DFT results

* Zr$_4$HfC$_2$N$_3$ in R$\bar{3}$m, rhombohedral: TPSS calculated band gap 0.00 eV
* Cs2ZnSeSO6 in R-3m, rhombohedral, (0001) in-plane biaxial strain of -0.5%: PBEsol strain component in the direction normal to (0001) 0.651 %
* SrPd2As2 in I4/mmm, at 8 GPa: LDA volumetric change -6.495 %
* ordered Ta$_{0.5}$Nb$_{1.5}$CN in Pmm2, orthorhombic, +1% (001) biaxial strain: r2SCAN volume 11.3 Å³ per atom
* ordered MoS$_{0.5}$Se$_{1.5}$, atomically thin sheet: HSE06 (remark: doubtful) CBM depth below vacuum 3.72 eV
* AlInZn$_3$O$_6$ in R3m, rhombohedral, uniaxial [0001] strain of +2%, laterally clamped: HSE06+D3(BJ) calculated minimum vertical band gap 2.966 eV
* ordered Sc$_{0.25}$Al$_{0.75}$N in Pm, monoclinic: mBJ (remark: doubtful) electron band mass 0.42 mₑ
* wurtzite SiC, starting prototype: wurtzite: PBE length of lattice vector a 3.092 Å, unit cell dimension c 5.074 Å, theoretical density 3.170 g/cm³, mean nearest-neighbour distance 1.893 Å, smallest separation between any silicon atom and another atom 1.893 Å; vs lab value: a = 3.076, c = 5.058 Å (2H), density = 3.2 g/cm³ (2H wurtzite, single crystal, X-ray density, X-ray diffraction)
* SnC$_2$O$_6$ in C2, monoclinic: PBEsol calculated band gap 2.68 eV
* CrAgO$_2$ in C2/m, monoclinic: LAK net magnetic moment μ 0.00 μ_B/atom
* ferberite (FeWO4) in P2/c, spins ferromagnetic: r2SCAN net magnetic moment μ 0.67 μ_B/atom
* MnTaB$_4$ in Pmmm, orthorhombic: PBEsol formation energy per atom -0.48 eV atom⁻¹
* SnSi4C5 in P3m1, +0.5% biaxial strain in the (11-20) plane: SCAN calculated band gap 0.86 eV
* PbZrO3 in Amm2: PBEsol calculated minimum vertical band gap 2.854 eV
* WMoSe4, sheet: HSE06 calculated minimum vertical band gap 1.962 eV
* GaInNAs in P3m1, trigonal: PBE volume 19.7 Å³ per atom
* CaMnO2 in C2/m, -2.4% biaxial strain in the (001) plane, other dimensions held: PBE (remark: doubtful) reciprocal of the direction-averaged inverse hole effective mass 1.295 mₑ
* Ba$_2$Sb$_2$O$_5$ in P2$_1$/c, monoclinic, +1% (001) biaxial strain: CHGNet 0.3.0 (machine-learned potential) E(ε) − E(0) 0.873 meV atom⁻¹, avg. in-plane stress (+ = tension) 0.716 GPa
* MnB$_2$ in P6/mmm, hexagonal, -1.5% (0001) biaxial strain: AM05 net magnetic moment μ 0.00 μ_B/atom; vs lab value: unstrained MnB2 (AlB2 type, P6/mmm): saturation moment per atom = 0.0833 μB (bulk magnetic measurements)
* CrNbTiN$_3$ in P$\bar{3}$m1, trigonal, 0% unlike-species pairs, P$\bar{3}$m1 ordering: PBEsol theoretical density 6.880 g/cm³, mean nearest-neighbour distance 2.086 Å, length of lattice vector a 3.007 Å, unit cell dimension c 14.47 Å
* Nd2NiO4 in I4/mmm: r2SCAN (remark: not the ground state; doubtful) density of states within about 0.2 eV of the Fermi energy 0.274 states/eV per atom, spin polarization near the Fermi level 100 %
* RuNi2Ge in Fm-3m: PBE volume 12.5 Å³ per atom
* YSi$_2$NbO$_8$ in I$\bar{4}$, tetragonal: PBE volume 10.2 Å³ per atom
* matlockite-type BaFCl, +2.4% (001) biaxial strain: GW (G0W0@PBE) calculated band gap 8.16 eV